{"compound": "isolated neutral Ar–Ti atom pair", "system": "lowest-energy spin-unrestricted solution found", "method": "scalar-relativistic PBE0", "remark": "unlike r2SCAN's", "excess of α over β electrons at an interatomic distance of 1.1 Å": 4, "excess of α over β electrons at an interatomic distance of 1.8 Å": 2, "excess of α over β electrons at an interatomic distance of 2 Å": 2}
{"compound": "an isolated pair of neutral Na and Fe atoms", "system": "lowest electronic state found, spin-unrestricted", "method": "scalar-relativistic r2SCAN", "excess of α over β electrons at an interatomic distance of 0.45 Å": 1, "excess of α over β electrons at an interatomic distance of 0.5 Å": 1, "excess of α over β electrons at an interatomic distance of 0.6 Å": 1, "excess of α over β electrons at an interatomic distance of 0.7 Å": 1, "excess of α over β electrons at an interatomic distance of 0.8 Å": 1, "excess of α over β electrons at an interatomic distance of 0.9 Å": 1}
{"compound": "isolated neutral Tc–Ru atom pair", "system": "lowest-energy spin-unrestricted solution found", "method": "scalar-relativistic CCSD(T)", "remark": "less sure, as one determinant describes the pair poorly; unlike r2SCAN's", "excess of α over β electrons at an interatomic distance of 2 Å": 1}
{"compound": "an isolated pair of neutral Cu and Pb atoms", "system": "lowest electronic state found, spin-unrestricted", "method": "scalar-relativistic LDA", "remark": "unlike r2SCAN's", "excess of α over β electrons at an interatomic distance of 1.5 Å": 1}
{"compound": "isolated neutral F–Se atom pair", "system": "lowest-energy spin-unrestricted solution found", "method": "scalar-relativistic r2SCAN", "excess of α over β electrons at an interatomic distance of 0.15 Å": 1, "excess of α over β electrons at an interatomic distance of 0.2 Å": 1, "excess of α over β electrons at an interatomic distance of 0.25 Å": 1, "excess of α over β electrons at an interatomic distance of 0.3 Å": 1, "excess of α over β electrons at an interatomic distance of 0.35 Å": 1, "excess of α over β electrons at an interatomic distance of 0.4 Å": 1}
{"compound": "isolated neutral Ir–Bi atom pair", "system": "lowest-energy spin-unrestricted solution found", "method": "scalar-relativistic Hartree-Fock", "remark": "unlike r2SCAN's", "excess of α over β electrons at an interatomic distance of 0.5 Å": 2, "excess of α over β electrons at an interatomic distance of 1.5 Å": 2, "excess of α over β electrons at an interatomic distance of 2 Å": 2, "excess of α over β electrons at an interatomic distance of 2.4 Å": 0.00}
{"compound": "an isolated pair of neutral H and Zr atoms", "system": "lowest electronic state found, spin-unrestricted", "method": "scalar-relativistic Hartree-Fock", "remark": "unlike r2SCAN's", "excess of α over β electrons at an interatomic distance of 0.7 Å": 1, "excess of α over β electrons at an interatomic distance of 1.2 Å": 1}
{"compound": "isolated neutral Zr–Pd atom pair", "system": "lowest-energy spin-unrestricted solution found", "method": "scalar-relativistic r2SCAN", "remark": "spin-contaminated, so the true ground state's may differ", "excess of α over β electrons at an interatomic distance of 0.4 Å": 0.00, "excess of α over β electrons at an interatomic distance of 0.45 Å": 0.00, "excess of α over β electrons at an interatomic distance of 0.7 Å": 2}
{"compound": "isolated neutral Rb–Pd atom pair", "system": "lowest-energy spin-unrestricted solution found", "method": "scalar-relativistic ωB97M-V", "remark": "unlike r2SCAN's", "excess of α over β electrons at an interatomic distance of 0.4 Å": 3}
{"compound": "isolated neutral P–Lu atom pair", "system": "lowest-energy spin-unrestricted solution found", "method": "scalar-relativistic CCSD(T)", "remark": "unlike r2SCAN's", "excess of α over β electrons at an interatomic distance of 0.45 Å": 0.00, "excess of α over β electrons at an interatomic distance of 1.1 Å": 0.00, "excess of α over β electrons at an interatomic distance of 1.2 Å": 0.00}
{"compound": "an isolated pair of neutral Mg and I atoms", "system": "lowest electronic state found, spin-unrestricted", "method": "scalar-relativistic r2SCAN", "excess of α over β electrons at an interatomic distance of 0.2 Å": 1, "excess of α over β electrons at an interatomic distance of 0.25 Å": 1, "excess of α over β electrons at an interatomic distance of 0.3 Å": 1, "excess of α over β electrons at an interatomic distance of 0.35 Å": 1, "excess of α over β electrons at an interatomic distance of 0.4 Å": 3, "excess of α over β electrons at an interatomic distance of 0.45 Å": 3}
{"compound": "isolated neutral N–Rb atom pair", "system": "lowest-energy spin-unrestricted solution found", "method": "scalar-relativistic r2SCAN", "excess of α over β electrons at an interatomic distance of 2 Å": 2, "excess of α over β electrons at an interatomic distance of 2.2 Å": 2}